DFT results

## indium aluminum arsenide (In₅AlAs₆) [P3m1]
optB88-vdW results
remark: doubtful: it includes the strain energy of another functional's geometry
E_f: -0.27 eV per atom

## vanadium titanium selenide (VTi₂Se₆) [R3̄]
DFT-PBEsol results
remark: doubtful: it includes the strain energy of another functional's geometry
E_f: -0.95 eV per atom

## barium selenide (BaSe₃) [P4/mbm]
DFT-PBEsol results
E_f: -1.05 eV per atom

## PbAg₂SiSTe₃ [Cm]
DFT (LDA) results
E_f: -0.12 eV per atom

## hafnium tantalum niobium carbide (Hf₂TaNbC₄) [Pmm2]
DFT-HSE06 results
E_f: -0.91 eV per atom

## lead cadmium selenide (PbCd₃Se₄) [Cm]
DFT-r2SCAN results
E_f: -0.66 eV per atom

## TiTaNb₂ intermetallic [F4̄3m]
DFT-HSE06 results
E_f: 0.08 eV per atom

## PtPdIn intermetallic [C2/m]
DFT-r2SCAN results
E_f: -0.53 eV per atom